First-principles data

ZrGa3 (I4/mmm), (100) surface, 3.9 Å film by DFT (PBE) → WF 3.90 eV
WP2 (C2/m), (100) surface, 14.8 Å film by DFT (PBEsol) → WF 4.70 eV
PtNiGeSi (Pmc21), (010) surface, 6.0 Å film by DFT (PBEsol) → WF 4.90 eV
monoclinic Sc2Nb2AuAg (Cm, no. 8), (010) surface plane, t_film = 6.1 Å by DFT (r2SCAN) → WF 3.61 eV
orthorhombic TiGaSb (Fdd2, no. 43), (100) surface plane, t_film = 5.3 Å by rev-vdW-DF2 → WF 4.50 eV
SrFe2As2 (I4/mmm), (101) surface, 11.3 Å film by DFT (PBE) (remark: doubtful) → WF 4.25 eV
gamma-TiCu (P4/nmm), (100) surface, 7.8 Å film by DFT (PBEsol) → WF 3.63 eV
ordered Al0.5Ga0.5Cl3, mercury replacing gallium in a sheet, 1 of 4 replaced by DFT (PBEsol) → WF 7.37 eV
rutile OsO2, (100) surface plane, t_film = 11.2 Å by r²SCAN+rVV10 → WF 5.53 eV
tetragonal GaSb (I-4m2, no. 119), (100) surface plane, t_film = 21.8 Å by DFT (LDA) → WF 4.42 eV; vs experimental value: GaSb (F-43m): work function = 4 eV (single crystal, (100) face, p-type)
anti-ThCr2Si2-type Gd2BiO2, (101) surface plane, t_film = 3.7 Å by DFT (PBEsol) → WF 3.44 eV
orthorhombic TiMoP2 (Imm2, no. 44), (010) surface plane, t_film = 4.9 Å by DFT (LDA) → WF 4.65 eV